DFT results

(110)-oriented orthorhombic Ti2Sn3O10 surface (space group Cmm2, No. 35)
functional: r2SCAN
surface energy per unit area: 1.2 J m⁻²

(100)-oriented monoclinic LiAgO2 surface (space group P21/c, No. 14)
functional: r2SCAN
remark: may be polar
surface energy per unit area: 1.6 J m⁻²

Rh7In (space group Fm-3m), (111) surface
functional: r2SCAN
surface energy per unit area: 1.9 J m⁻²

Al2Si2O7 (space group C2/c), (11-1) surface
functional: r2SCAN
surface energy per unit area: 1.1 J m⁻²

(22-43)-oriented CrSi2-type NbGe2 surface
functional: r2SCAN
surface energy per unit area: 1.6 J m⁻²

(114)-oriented tetragonal Li2CaSiO4 surface (space group I-42m, No. 121)
functional: r2SCAN+rVV10
surface energy per unit area: 1.4 J m⁻²

BaCdS2 (space group Pnma), (101) surface
functional: r2SCAN+rVV10
surface energy per unit area: 0.6 J m⁻²

(001)-oriented monoclinic YSb3Te6 surface (space group P21/m, No. 11)
functional: r2SCAN
surface energy per unit area: 0.1 J m⁻²

(103)-oriented tetragonal Mn2FeAl3 surface (space group P4/mmm, No. 123)
functional: r2SCAN
surface energy per unit area: 1.6 J m⁻²

(021)-oriented orthorhombic Mn3Co surface (space group Cmcm, No. 63)
functional: r2SCAN
surface energy per unit area: 2.0 J m⁻²

(001)-oriented triclinic MnSnF4 surface (space group P-1, No. 2)
functional: r2SCAN+U
surface energy per unit area: 0.2 J m⁻²

(31-1)-oriented monoclinic Zn2Sn2Sb3N surface (space group C2, No. 5)
functional: r2SCAN
surface energy per unit area: 0.4 J m⁻²

(010)-oriented orthorhombic Mn5Fe3 surface (space group Cmmm, No. 65)
functional: r2SCAN
surface energy per unit area: 2.2 J m⁻²

(112)-oriented tetragonal GeMoO4 surface (space group I41md, No. 109)
functional: r2SCAN
surface energy per unit area: 1.0 J m⁻²

(30-4)-oriented monoclinic CaNbO4 surface (space group P21/c, No. 14)
functional: r2SCAN
surface energy per unit area: 0.9 J m⁻²

Ga4GeSb2Se (space group I-4), (121) surface
functional: r2SCAN
surface energy per unit area: 0.6 J m⁻²